Calculated properties

Formula & Symmetry & Functional & Remark & Adsorption energy of HCOO by r2SCAN [eV] \\
\hline
Ni$_{3}$Hf$_{2}$Si & No. 194 & r2SCAN & −4.42 eV and −4.19 eV on other faces & -3.76 \\